{"compound": "trigonal ZnSnTeO6", "space_group": "P321, No. 150", "system": "CB electrons", "method": "r2SCAN + SOC", "Seebeck coefficient at 600 K (doping 1e+18 per cm³) [μV/K]": -414, "Seebeck coefficient at 600 K (doping 1e+19 per cm³) [μV/K]": -223, "Seebeck coefficient at 600 K (doping 1e+20 per cm³) [μV/K]": -76}